Simulation summary

At the DFT-r2SCAN level, Cd substituting for Ga in Ba$_2$Mg$_2$Ga in P$\bar{1}$ (1 out of 6) shows a lattice constant a of 7.122 Å, a lattice constant b of 7.126 Å, a lattice constant c of 8.083 Å, a mean distance from the doped site to its 4 nearest neighbours of 2.981 Å and a change in volume per atom of 1.246 %.
According to DFT-r2SCAN, Be substituting for Ga in InGaZnO4 in R3m (1 in 4) has a lattice constant a of 3.259 Å, a lattice constant c of 26.11 Å, a mean distance from the doped site to its 5 nearest neighbours of 1.934 Å and a change in volume per atom of -1.819 %.
At the DFT-r2SCAN level, Ge substituting for Sb in Nb2CSb in R-3m (1 in 13) shows a lattice constant a of 3.304 Å, a lattice constant c of 20.31 Å, a mean distance from the doped site to its 12 nearest neighbours of 3.104 Å and a change in volume per atom of -0.881 %.
According to DFT-r2SCAN, Bi substituting for Pb in La$_5$Pb$_3$S in P6$_3$/mcm (1 out of 12) has a lattice constant a of 9.675 Å, a lattice constant c of 7.127 Å, a mean distance from the doped site to its 13 nearest neighbours of 3.731 Å and a change in volume per atom of -0.206 %.
At the DFT-r2SCAN level, B substituting for C (site 2 of 7) in TiHf$_5$NbC$_7$ in Cm (1 out of 21) shows a lattice constant a of 5.623 Å, a lattice constant b of 3.246 Å, a lattice constant c of 18.55 Å, a mean distance from the doped site to its 6 nearest neighbours of 2.312 Å and a change in volume per atom of 0.477 %.
At the DFT-PBEsol level, Mo substituting for Mn in Ta$_2$MnSe$_4$ in P$\bar{1}$ (1 out of 4) shows a lattice constant a of 3.397 Å, a lattice constant b of 6.277 Å, a lattice constant c of 7.074 Å, a mean distance from the doped site to its 6 nearest neighbours of 2.579 Å and a change in volume per atom of -0.894 %.
At the DFT-HSE06 level, SrIn$_2$I$_4$ in C2/m shows a lattice constant a of 15.98 Å, a lattice constant b of 4.801 Å, a lattice constant c of 10.45 Å, a density of 4.222 g/cm³, a mean distance to the nearest neighbour of 3.286 Å and a β of the conventional cell of 126.0 °.
According to DFT-r2SCAN, Br substituting for O (site 3 of 4) in Ba4Zr3O10 in I4/mmm (1 in 20) has a lattice constant a of 4.226 Å, a lattice constant c of 31.34 Å, a mean distance from the doped site to its nearest neighbour of 2.880 Å and a change in volume per atom of 4.638 %.
According to DFT-PBEsol, Nb$_4$N$_3$ in Fmmm (remark: doubtful: the k-mesh, or the interpolation on it, may be too coarse) has a lattice constant a of 6.151 Å and a lattice constant b of 6.183 Å.
According to DFT-r2SCAN, LaInSe$_2$ in R$\bar{3}$m has a lattice constant a of 4.387 Å, a lattice constant c of 22.98 Å, a density of 5.356 g/cm³, a mean distance to the nearest neighbour of 3.103 Å and a mean distance from La to its 6 nearest neighbours of 3.024 Å.
At the DFT-r2SCAN level, CaZn$_2$Sn$_2$ in P4/nmm shows a lattice constant a of 4.540 Å and a lattice constant c of 11.31 Å.
According to r²SCAN+rVV10, Si substituting for C in SnC2O4 in C2/c (1 in 12) has a lattice constant a of 10.55 Å, a lattice constant b of 5.342 Å, a lattice constant c of 8.041 Å, a mean distance from the doped site to its 2 nearest neighbours of 1.586 Å and a change in volume per atom of 0.515 %.
At the DFT-r2SCAN level, Zr2In in P63/mmc shows a lattice constant a of 5.061 Å and a lattice constant c of 6.050 Å.
According to DFT-HSE06, Ir substituting for Ge in Ge$_2$N$_2$O in Cm (1 out of 12) has a lattice constant a of 5.816 Å, a lattice constant b of 9.441 Å, a lattice constant c of 5.131 Å, a mean distance from the doped site to its 4 nearest neighbours of 1.934 Å and a change in volume per atom of 1.310 %.
According to r²SCAN+rVV10, Ge3Sb2SeTe5 in P1 has a lattice constant a of 4.154 Å, a lattice constant b of 4.156 Å and a lattice constant c of 21.27 Å.
At the DFT-r2SCAN level, Sc3PtZn3Si2 in P31m shows a lattice constant a of 6.571 Å and a lattice constant c of 4.045 Å.